{"compound": "NbW5Mo4", "space_group": "P4/mmm", "system": "(101) surface, 12.4 Å film", "method": "PBEsol", "mean density of states in a window of roughly ±0.2 eV centred on EF [states/eV per atom]": 0.758}
{"compound": "triclinic TiHfTaSe6", "space_group": "P1, triclinic", "system": "neutral tantalum-site vacancy, 36-atom cell, μi = μi(pure element)", "method": "r2SCAN+D3(BJ)-ATM", "remark": "doubtful: it includes the strain energy of another functional's geometry", "formation energy E_f [eV]": 3.51}
{"compound": "orthorhombic Ag2SiSTe2", "space_group": "Cmc21, orthorhombic", "method": "PET-MAD-S 1.6 (machine-learned potential)", "G_VRH [GPa]": 13.00, "VRH-averaged elastic modulus E [GPa]": 35.45, "max. Γ phonon freq. (computed cell) [cm^-1]": 415.7, "ν (Hill average)": 0.363, "polycrystalline P-wave velocity [km/s]": 3.319, "shear sound speed (polycrystalline) [km/s]": 1.538}
{"compound": "orthorhombic KBa2BiO5", "space_group": "Immm, orthorhombic", "system": "sulfur incorporated on the oxygen sublattice (next to 1 Bi), 1 out of 20", "method": "HSE06", "a [angstrom]": 4.296, "lattice constant b [angstrom]": 6.595, "lattice constant c [angstrom]": 12.21, "average distance from the dopant atom to the nearest neighboring atom [angstrom]": 2.501, "ΔV/V (per-atom volumes) [%]": 2.932}
{"compound": "tetragonal Tl2HgSnTe4(100) surface", "space_group": "I-42m, tetragonal", "system": "4.2 Å thick layer", "method": "HISS+SOC", "remark": "doubtful: it includes the strain energy of another functional's geometry", "E_surf [J m⁻²]": 0.19}
{"compound": "rhombohedral CoPt2Cu(10-10) surface", "space_group": "R-3m, rhombohedral", "system": "7.8 Å thick layer", "method": "r2SCAN", "mean density of states in a window of roughly ±0.2 eV centred on EF [states/eV per atom]": 0.727, "degree of spin polarisation around EF [%]": -49.82, "largest atomic spin magnetic moment [μ_B]": 2.269}
{"compound": "MgTiFe4", "space_group": "F-43m", "system": "Ag substituting for Mg, 1 in 4", "method": "PBEsol+DMFT", "largest long-lived d-shell local moment in the paramagnetic state [μ_B]": 1.298, "max. d-shell μ_inst [μ_B]": 2.147}
{"compound": "cubic Cs2MgFeC6N6", "space_group": "Fm-3m, cubic", "system": "gallium incorporated on the carbon sublattice, 1 out of 12", "method": "LDA", "computed widest DOS gap near the Fermi level EF [eV]": 3.116, "computed highest occupied to lowest unoccupied eigenvalue gap [eV]": 0.000}
{"compound": "Sc2ZrGa2", "space_group": "P4/mbm", "method": "PET-OMAD-S (machine-learned potential)", "atomic volume [Å3/atom]": 19.4}
{"compound": "D03 Fe3Ga", "system": "scandium incorporated on the gallium sublattice, 25% Sc doping", "method": "r2SCAN", "a [angstrom]": 5.861, "avg. dopant–NN distance (8 neighbors) [angstrom]": 2.580, "ΔV/V (per-atom volumes) [%]": 3.431}
{"compound": "monoclinic LaSe2(001) surface", "space_group": "P21/c, monoclinic", "system": "16.8 Å thick layer", "method": "LDA", "remark": "doubtful: it includes the strain energy of another functional's geometry", "E_surf [J m⁻²]": 0.88}
{"compound": "monoclinic Bi3InSe6", "space_group": "Cm, monoclinic", "system": "silicon incorporated on the bismuth sublattice (site 1 of 3), 1 out of 9", "method": "rVV10", "remark": "doubtful: the moment doesn't fit the electron count, so bands are partly filled on this k-mesh", "net spin magnetic moment per cell [μ_B]": 0.556, "largest atomic spin magnetic moment [μ_B]": 0.117}
{"compound": "NbNi2Al5", "space_group": "I4/mmm", "system": "(100) surface, 3.9 Å film", "method": "MACE-MPA-0 (machine-learned potential)", "E_surf [J m⁻²]": 1.81}
{"compound": "CsLi2H6N3", "space_group": "Cmcm", "system": "Ge substituting for N (5-fold site), 1 in 12", "method": "r2SCAN", "net spin magnetic moment per cell [μ_B]": 1}
{"compound": "Ag2In5Sn", "space_group": "Cm", "system": "(010) surface, 6.4 Å film", "method": "optPBE-vdW", "workfunction [eV]": 4.22}
{"compound": "zinc-blende BeSe", "space_group": "F-43m", "system": "Pt substituting for Be, 1 in 27", "method": "mBEEF", "remark": "doubtful: it includes the strain energy of another functional's geometry", "substitution energy E_sub [eV]": 3.60}